Formula & System & Theory & Remark & Result \\
\hline
H* + MoF5* → HF* + MoF4* on Si-terminated Mo3Si(110) & - & rev-vdW-DF2 & a lower path, on which other bonds change too, may exist & Mo-F bond length in the transition state (breaking bond) 2.19 Å; fluorine-hydrogen distance in the activated complex (bond being formed) 1.19 Å; abs(ν_imag) at the TS, rigid slab 930 cm^-1; net adsorbate charge at the transition state from Bader analysis -2.00 e; zero-point energy correction to the forward activation energy -0.12 eV \\
bond cleavage in Mo(NH3)F4* yielding Mo(NH3)F3* and F* on the Mo/N-terminated (001) facet of β-phase Mo2N & - & rev-vdW-DF2 & - & Mo-F bond length in the transition state (breaking bond) 2.75 Å; abs(ν_imag) at the TS, rigid slab 178 cm^-1; net adsorbate charge at the transition state from Bader analysis -1.39 e; zero-point energy correction to the forward activation energy -0.03 eV \\
MoOF3* → MoOF2* + F* on Mo(110) precovered with 10.7 O/nm² & 1.12 nm² cell & rev-vdW-DF2 & the layer has a lower arrangement that the search missed; the layer rearranges into a higher form than its reference, and a lower one may exist & Mo-F bond length in the transition state (breaking bond) 2.57 Å; abs(ν_imag) at the TS, rigid slab 164 cm^-1; net adsorbate charge at the transition state from Bader analysis -1.33 e; zero-point energy correction to the forward activation energy -0.01 eV \\